First-principles data

Crystal & Space group & Functional & Remark & Formation energy referenced to the Pm-3m phases of Ni3PtN and Cr3PtN [meV atom⁻¹] \\
\hline
Cr2NiPtN & P4/mmm, tetragonal & HISS & doubtful: the cell and its end members may not have kept one structure & -823.0 \\
CrNi2PtN & P4/mmm, tetragonal & r2SCAN+rVV10 & doubtful: it includes the strain energy of another functional's geometry & -134.9 \\